Relaxed structures from a DFT study of an O vacancy near the interface of Al2O3 on Al0.25Ga0.75N(0001)

They can include metastable forms and reference structures, such as a clean host or a free molecule. Learned potentials proposed many of the starting structures, and made any amorphous part.

A periodic cell (Al142Ga112H8N150O157), relaxed in HSE06:
569
Lattice="11.037 11.47 0 -11.92 11.47 0 -0.3357 -0.4538 23.5157" pbc="T T T"
N -8.432 12.359 0.018
N 3.046 12.354 0.017
N 5.13 14.649 0.046
N -6.347 14.652 0.046
N 2.527 4.003 0.122
N -0.531 4.795 0.119
N -3.641 5.495 0.073
N 0.799 10.09 0.065
N 2.083 15.467 0.122
N -0.973 16.265 0.119
N -4.082 16.967 0.072
N 0.357 21.563 0.068
N 0.354 1.685 0.207
N 4.706 6.293 0.211
N -4.564 8.595 0.19
N 6.916 8.595 0.187
N -0.088 13.152 0.208
N -3.2 13.87 0.159
N 8.278 13.869 0.159
N 4.264 17.76 0.208
N 1.73 7.083 0.287
N -1.444 7.845 0.333
N -7.537 9.33 0.256
N 3.943 9.329 0.256
N -2.368 10.923 0.331
N 9.11 10.923 0.331
N -5.389 11.635 0.324
N 6.089 11.633 0.324
N 1.288 18.552 0.285
N -1.884 19.315 0.328
Al -6.75 12.932 0.732
Al 4.727 12.928 0.733
Ga 1.738 13.647 0.729
Ga -9.74 13.653 0.727
Ga -4.576 15.191 0.692
Ga 6.901 15.189 0.692
Ga -1.007 3.007 0.757
Ga 1.218 5.256 0.81
Ga -1.912 6 0.813
Ga -4.945 6.765 0.783
Ga -8.916 10.627 0.762
Ga 2.562 10.623 0.763
Ga -0.526 11.338 0.812
Ga -1.447 14.476 0.757
Ga -7.603 15.936 0.773
Ga 3.873 15.934 0.77
Ga 0.776 16.724 0.808
Ga -2.354 17.471 0.811
Ga -5.386 18.236 0.785
Ga -0.968 22.812 0.813
Al 3.481 7.575 0.854
Ga 0.35 8.354 0.858
Ga -2.818 9.095 0.903
Ga 8.661 9.094 0.902
Al -5.82 9.837 0.865
Al 5.66 9.836 0.866
Al -3.641 12.19 0.886
Al 7.836 12.189 0.887
Al 3.04 19.044 0.851
Ga -0.091 19.824 0.856
N -0.97 2.97 2.71
N 4.309 4.492 2.731
N -4.963 6.798 2.739
N 6.516 6.801 2.739
N 3.391 7.561 2.739
N -8.934 10.67 2.723
N 2.544 10.667 2.724
N -6.756 12.866 2.676
N 4.721 12.862 2.678
N -9.773 13.641 2.703
N 1.706 13.637 2.705
N -1.411 14.44 2.71
N -4.529 15.198 2.692
N 6.948 15.195 2.691
N 3.866 15.959 2.73
N 2.95 19.031 2.737
N 1.233 5.302 2.761
N -1.874 6.013 2.767
N 0.386 8.307 2.798
N -2.761 9.09 2.819
N 8.717 9.09 2.819
N -5.826 9.891 2.751
N 5.652 9.89 2.751
N -0.536 11.369 2.755
N 10.942 11.372 2.754
N -3.685 12.153 2.764
N 7.792 12.152 2.765
N 0.791 16.771 2.761
N -2.315 17.484 2.766
N -0.055 19.777 2.797
Ga -7.618 9.367 3.349
Al -5.425 11.654 3.34
Al 6.053 11.65 3.344
Al -8.484 12.403 3.339
Al 2.994 12.397 3.343
Ga -6.289 14.666 3.325
Ga 5.189 14.662 3.323
Ga 2.101 15.444 3.348
Ga 0.359 1.699 3.357
Ga 2.544 3.978 3.35
Ga -0.535 4.747 3.385
Ga -3.654 5.502 3.359
Ga 4.746 6.285 3.357
Al 1.676 7.044 3.38
Ga -1.416 7.806 3.386
Ga -4.533 8.578 3.407
Ga 6.945 8.579 3.412
Ga 3.86 9.365 3.353
Ga 0.804 10.114 3.405
Ga -2.322 10.889 3.395
Ga 9.156 10.889 3.395
Ga -0.083 13.166 3.357
Ga -3.193 13.947 3.356
Ga 8.286 13.945 3.356
Ga -0.978 16.217 3.383
Ga -4.096 16.975 3.361
Ga 4.304 17.752 3.354
Al 1.234 18.514 3.376
Ga -1.859 19.276 3.385
Ga 0.361 21.586 3.399
N -5.404 11.649 5.241
N 6.073 11.643 5.246
N 0.309 1.722 5.314
N -2.701 2.474 5.316
N 2.541 3.978 5.302
N -0.554 4.705 5.344
N -3.673 5.541 5.313
N -6.69 6.311 5.312
N 4.79 6.315 5.312
N 1.661 7.033 5.276
N -1.447 7.836 5.337
N -7.644 9.386 5.3
N 3.834 9.383 5.302
N -10.657 10.126 5.344
N -2.311 10.838 5.347
N 9.169 10.838 5.348
N -8.52 12.367 5.256
N 2.957 12.36 5.262
N -0.134 13.19 5.315
N -3.143 13.946 5.315
N -6.281 14.686 5.283
N 5.197 14.68 5.282
N 2.097 15.442 5.301
N -0.998 16.176 5.343
N -4.115 17.016 5.316
N 1.219 18.503 5.276
N -1.89 19.307 5.336
N -4.495 8.56 5.357
N 6.982 8.563 5.363
N 0.823 10.124 5.351
Ga 2.094 2.195 5.946
Al -0.979 2.957 5.948
Ga -4.069 3.731 5.918
Ga 4.316 4.511 5.9
Ga -1.878 6.023 5.922
Al -4.953 6.803 5.91
Al 6.522 6.806 5.918
Ga -8.054 7.58 5.915
Ga 3.424 7.579 5.923
Ga 0.346 8.321 5.945
Al -2.748 9.084 5.931
Al 8.729 9.086 5.932
Ga -5.851 9.868 5.912
Ga 5.62 9.864 5.927
Al -8.931 10.632 5.923
Al 2.55 10.623 5.939
Ga 7.838 12.148 5.926
Ga -3.639 12.15 5.924
Ga -6.748 12.901 5.901
Ga 4.728 12.895 5.903
Ga 1.65 13.657 5.948
Al -1.421 14.426 5.947
Ga -4.51 15.205 5.92
Ga 3.873 15.973 5.891
Ga -2.321 17.496 5.923
Ga -0.098 19.797 5.936
Ga -0.093 -0.081 5.961
Ga 1.22 5.255 5.959
Ga -0.535 11.386 5.964
Ga 0.777 16.721 5.95
N 4.269 4.504 7.84
N -4.949 6.804 7.798
N 6.527 6.81 7.806
N -2.729 9.097 7.826
N 8.752 9.101 7.829
N -8.913 10.607 7.824
N 2.57 10.591 7.844
N 3.825 15.962 7.833
N -0.057 -0.05 7.919
N 2.058 2.229 7.923
N -0.983 2.904 7.859
N -4.046 3.697 7.872
N 1.251 5.227 7.933
N -1.864 6.008 7.863
N -8.048 7.62 7.868
N 3.429 7.616 7.867
N 0.349 8.308 7.892
N -5.896 9.876 7.86
N 5.57 9.869 7.877
N -0.503 11.417 7.921
N -3.639 12.177 7.883
N 7.838 12.173 7.885
N -6.761 12.918 7.852
N 4.714 12.912 7.855
N 1.614 13.691 7.926
N -1.424 14.374 7.859
N -4.484 15.174 7.872
N 0.808 16.693 7.927
N -2.305 17.482 7.866
N -0.094 19.785 7.886
Ga -6.724 6.295 8.413
Ga 4.748 6.312 8.447
Ga -4.52 8.616 8.434
Ga 6.959 8.622 8.439
Ga -6.297 14.712 8.439
Ga 5.182 14.7 8.44
Al 0.33 1.692 8.54
Al -2.733 2.447 8.459
Al 2.573 3.973 8.483
Ga -0.57 4.719 8.505
Ga -3.64 5.52 8.466
Ga 1.694 7.054 8.538
Ga -1.422 7.79 8.502
Al 3.847 9.345 8.518
Al -7.624 9.377 8.466
Ga -10.669 10.095 8.533
Ga 0.803 10.088 8.536
Ga -2.289 10.885 8.497
Ga 9.194 10.889 8.497
Ga -5.422 11.663 8.498
Ga 6.053 11.656 8.502
Ga -8.525 12.393 8.506
Ga 2.952 12.38 8.513
Al -0.115 13.156 8.542
Al -3.175 13.921 8.459
Al 2.128 15.434 8.478
Ga -1.016 16.187 8.502
Ga -4.086 16.998 8.47
Ga 1.236 18.521 8.504
Ga -1.864 19.265 8.502
N -2.705 2.467 10.344
N -6.713 6.273 10.334
N -3.147 13.944 10.342
N 2.656 3.98 10.394
N -3.672 5.531 10.415
N 4.778 6.287 10.359
N -1.427 7.757 10.448
N -4.545 8.693 10.369
N 6.946 8.715 10.373
N -7.626 9.41 10.364
N 3.845 9.362 10.421
N -2.273 10.883 10.445
N 9.222 10.892 10.445
N -6.315 14.742 10.374
N 5.158 14.734 10.378
N 2.208 15.443 10.391
N -4.109 17.017 10.422
N 0.307 1.686 10.491
N -0.608 4.695 10.476
N 1.696 7.021 10.495
N -10.626 10.045 10.501
N 0.837 10.04 10.499
N -5.461 11.673 10.46
N 6.016 11.672 10.462
N 2.923 12.348 10.484
N -8.551 12.361 10.475
N -0.143 13.15 10.495
N -1.045 16.168 10.475
N 1.251 18.495 10.48
N -1.856 19.233 10.451
Ga -4.077 3.711 10.915
Ga 1.234 5.202 10.892
Ga -4.518 15.193 10.915
Ga 0.792 16.666 10.887
Al -1.022 2.932 11.038
Al 4.39 4.569 10.989
Ga -4.977 6.862 10.953
Ga 6.505 6.887 10.956
Ga -7.984 7.594 10.969
Ga -2.736 9.104 10.994
Ga 8.755 9.117 10.992
Al -5.886 9.904 10.982
Al 5.576 9.904 10.986
Ga -6.795 12.986 11.019
Ga 4.679 12.974 11.021
Al -1.467 14.402 11.041
Al 3.939 16.026 10.984
Ga 2.09 2.232 11.06
Ga 0.339 8.243 11.129
Al -8.922 10.603 11.106
Al 2.547 10.572 11.103
Ga -3.643 12.16 11.052
Ga 7.836 12.155 11.055
Ga 1.641 13.689 11.061
Ga -0.099 19.726 11.139
Ga -1.943 6.008 11.165
Ga -11.972 11.296 11.176
Ga -0.508 11.28 11.176
Ga -2.38 17.483 11.161
Ga 3.498 7.526 11.279
H -3.609 12.195 12.592
H 7.869 12.176 12.596
O 1.145 4.971 12.721
O -4.883 7.337 12.72
O 6.621 7.448 12.718
O -6.143 9.895 12.724
O 5.315 9.968 12.739
O -4.587 14.852 12.748
O 0.712 16.462 12.719
O -7.603 7.47 12.773
O -2.423 8.957 12.818
O -7.175 13.505 12.829
O 6.895 14.83 12.75
O 4.289 16.215 12.753
O -7.167 16.269 12.759
O -2.812 20.458 12.818
O -1.07 2.969 12.867
O -8.874 10.792 12.903
O 2.555 10.77 12.896
O 4.303 13.466 12.855
O -1.518 14.45 12.869
O 1.882 2.408 12.988
O -2.479 6.111 13.003
O 0.216 7.875 13.034
O -0.267 10.728 12.989
O 1.438 13.898 12.99
O -2.918 17.597 13.001
O -0.195 19.354 13.05
O -0.66 22.223 12.989
Al -3.327 7.642 13.549
Al 3.981 6.218 13.604
Al 5.256 14.84 13.628
Al -6.235 14.869 13.629
Al -3.707 19.144 13.552
Al -2.714 2.856 13.746
Al 0.521 3.545 13.66
Al -6.156 8.283 13.689
Al -3.174 14.322 13.749
Al 0.068 15.031 13.659
Al 0.83 6.374 13.759
Al 5.489 8.472 13.766
Al -7.303 10.725 13.829
Al 3.552 17.5 13.797
Al 0.396 17.844 13.782
Al -0.916 9.18 13.935
Al 4.111 10.824 13.854
Al -1.304 20.7 13.933
Al -8.58 13.616 13.97
Al 2.885 13.631 13.979
Al 1.125 11.125 14.165
Al -10.318 11.173 14.191
O -0.366 5.367 14.59
O 2.447 6.275 14.566
O -3.214 12.748 14.619
O 8.272 12.758 14.626
O -0.811 16.835 14.595
O -4.512 8.556 14.749
O 1.968 17.634 14.651
Al -2.141 5.711 14.788
O 5.094 6.927 14.769
O 7.026 8.623 14.774
O 4.247 9.357 14.849
O -6.369 11.868 14.806
O 5.153 11.875 14.838
O -7.746 14.948 14.845
O 3.713 14.986 14.848
Al -2.593 17.18 14.79
O -6.37 6.769 14.912
O -7.229 9.299 14.865
O 2.728 12.111 14.949
O -2.45 3.963 15.048
O -1.888 7.607 14.982
O -8.81 12.149 14.992
O -2.9 15.436 15.045
O -2.341 19.069 14.993
O 0.462 0.815 15.074
O 0.743 9.631 15.112
O -1.996 10.194 15.111
O 9.518 10.21 15.122
O 0.031 12.259 15.071
O -5.206 14.375 15.071
O 6.262 14.386 15.089
O 0.317 21.13 15.119
Al -1.733 11.914 15.246
Al 9.751 11.936 15.264
O 0.853 3.365 15.396
Al -4.866 12.551 15.425
O 0.394 14.82 15.393
O -3.947 5.857 15.541
Al 6.641 12.568 15.452
O -4.436 17.324 15.518
Al -3.468 9.541 15.828
Al 8.073 9.563 15.884
Al -4.967 7.239 16.006
Al 6.522 7.262 15.988
Al -3.968 4.145 16.184
Al -4.421 15.605 16.178
Al -0.102 4.76 16.317
Al -7.398 12.223 16.348
Al -0.567 16.208 16.322
Al 2.391 6.368 16.352
O -4.206 11.006 16.396
O 7.319 11.026 16.434
Al 4.123 12.228 16.366
Al 1.91 17.813 16.422
Al 4.032 9.047 16.542
Al 0.567 1.948 16.563
Al -7.449 9.026 16.554
Al 0.113 13.4 16.558
Al -7.57 15.317 16.573
Al 3.918 15.327 16.59
O -8.968 8.098 16.728
O 2.532 8.113 16.706
O -1.152 1.303 16.785
O -1.711 5.702 16.824
O 0.776 6.168 16.805
Al 0.987 9.091 16.761
O -1.6 12.755 16.767
O -2.188 17.153 16.808
Al 0.549 20.584 16.769
Al -1.837 7.478 16.901
O 0.292 17.607 16.871
Al -2.269 18.93 16.922
O -3.492 8.179 16.977
O -5.761 12.802 17.025
O -3.927 19.64 16.988
O 5.745 12.815 17.053
O -8.099 13.729 17.141
O 3.387 13.724 17.13
O 3.28 5.128 17.241
O -6.171 7.942 17.221
O 5.304 7.931 17.187
O -5.992 15.874 17.221
O 5.493 15.885 17.234
O -0.673 8.774 17.301
O -7.524 10.658 17.294
O 3.978 10.666 17.301
O 2.826 16.577 17.287
O -1.116 20.249 17.297
O -0.188 3.434 17.552
O -0.645 14.881 17.55
O -2.975 3.715 17.667
O -3.428 15.166 17.662
Al -4.753 11.749 17.919
Al -2.306 13.848 17.945
Al -1.851 2.402 17.958
Al 6.749 11.765 17.951
O -10.405 12.808 18.008
O 1.076 12.797 17.997
O 1.564 9.798 18.349
O -9.918 9.807 18.36
Al -2.394 5.255 18.561
O -3.427 12.565 18.637
Al -2.843 16.704 18.558
O 8.064 12.594 18.666
Al -8.649 13.708 18.819
Al 2.819 13.699 18.809
O -1.755 7.123 18.869
Al -6.417 7.584 18.944
Al 5.066 7.582 18.924
O -2.193 18.571 18.852
Al -1.202 9.208 18.975
Al -6.034 16.011 19.041
Al -1.631 20.695 18.973
O -5.577 10.706 19.084
O 5.914 10.709 19.094
Al -10.392 11.391 19.104
Al 1.081 11.378 19.095
Al 5.446 16.017 19.056
O 2.115 3.608 19.2
Al 2.921 5.236 19.226
O 3.744 8.731 19.246
O -2.796 10.017 19.225
O 8.688 10.022 19.209
Al -7.396 10.569 19.212
Al 4.094 10.57 19.219
O -0.634 10.923 19.178
O 1.661 15.058 19.214
Al 2.483 16.686 19.246
O -1.07 22.404 19.187
Al 0.288 3.381 19.335
O 4.645 5.919 19.276
O 1.673 6.569 19.343
O -7.744 8.732 19.26
Al -0.168 14.832 19.336
O 4.203 17.39 19.301
O 1.24 18.031 19.358
O -0.906 2.077 19.484
O -0.835 4.853 19.5
Al 1.942 8.371 19.52
O -8.522 11.994 19.472
O 2.958 11.99 19.467
O -1.367 13.53 19.476
O -7.128 14.66 19.533
O 4.339 14.665 19.53
O -1.28 16.308 19.496
Al 1.497 19.836 19.525
O -3.951 5.121 19.577
Al -2.077 11.859 19.566
Al 9.417 11.88 19.576
O -4.398 16.583 19.572
Al -0.192 6.583 19.705
Al -4.374 9.606 19.73
Al 7.116 9.599 19.724
Al -0.63 18.039 19.691
O -4.996 8.018 19.813
O 6.484 8.015 19.797
O 0.116 8.435 19.961
O -0.329 19.896 19.951
O -10.337 11.123 21.021
O 1.142 11.117 21.014
O 0.551 3.544 21.215
O 3.041 5.048 21.167
O -7.501 10.527 21.191
O 3.981 10.524 21.189
O -5.211 13.476 21.23
O 6.266 13.474 21.227
O 0.099 14.997 21.219
O 2.598 16.504 21.175
O -9.439 8.586 21.345
O 2.048 8.585 21.34
O -2.638 11.997 21.291
O 8.848 12 21.297
O -8.522 13.676 21.424
O 2.958 13.668 21.428
Al -6.7 14.329 21.42
Al 4.775 14.325 21.42
O 5.343 16.149 21.423
O -6.138 16.154 21.426
O -2.55 3.767 21.48
Al -3.896 5.044 21.518
O -0.674 6.291 21.464
O -4.252 9.675 21.501
O 7.238 9.666 21.493
Al 2.736 11.84 21.549
O -2.993 15.236 21.48
Al -4.34 16.512 21.516
O -1.116 17.755 21.455
O -3.472 6.843 21.611
O -6.667 7.556 21.602
O 4.817 7.556 21.597
O -1.464 9.195 21.629
Al 0.471 9.514 21.629
Al -8.74 11.846 21.551
O -3.911 18.311 21.603
O -1.9 20.666 21.625
Al 0.029 20.99 21.634
Al -0.891 4.466 21.718
Al -1.335 15.933 21.717
Al 2.24 3.566 21.754
Al -4.865 7.992 21.76
Al 6.616 7.989 21.757
Al -3.596 13.508 21.78
Al 7.881 13.51 21.78
Al 1.792 15.021 21.753
Al 4.46 5.813 21.861
Al -7.818 8.921 21.905
Al 3.665 8.919 21.907
Al 4.018 17.28 21.857
Al -1.863 7.46 22.023
Al -2.739 10.394 22.027
Al 8.744 10.394 22.028
Al -2.301 18.928 22.017
H 0.011 1.208 22.704
H -0.431 12.677 22.704
H 1.364 6.653 22.784
H -5.696 11.161 22.816
H 5.781 11.16 22.816
H 0.922 18.121 22.782
